- (101)-oriented α-cristobalite SiO2 with a single-silanol surface concentration of 4.9 × 10¹⁴ cm⁻², Sb atom (in C6H18ClSb2Si2; bonded to 2 Si and Sb) of the adsorbed product of the step O-SbCl2* + Sb(SiMe3)3 → O-SbCl(Sb(SiMe3)2)* + SiMe3Cl (earlier: SbCl3 binds at O-H and loses Cl as HCl), coverage 0.61 per nm²: r2SCAN ΔSCF on r2SCAN+rVV10 geometries (remark: its lab check passed, but had no case like this; its calibration, in a metal, may not carry over; the product may have lower forms; less sure, as electrons probably drifted into a level that the hole pulls down) Sb 3d5/2 core-level binding energy (CLBE, from the surface's pre-adsorption vacuum level, aligned to one measured peak) 533.24 eV